Computed values

| Compound | Space group | System | Theory | Remark | HSE06-calculated depth of the deepest anion vacancy defect level, measured from the nearer of the VBM and CBM [eV] | Donor level below the CBM (HSE06) [eV] |
|---|---|---|---|---|---|---|
| PrSF | P4/nmm | F vacancy | a hydrogen-like model (on r²SCAN+rVV10's band mass) | a hydrogen-like estimate; 4f levels left out | 0.03 | 0.03 |
| tetragonal ZrOS | P4/nmm | O vacancy | the study of a defect in HSE06 (on r²SCAN+rVV10's structures) | - | 0.76 | 0.51 |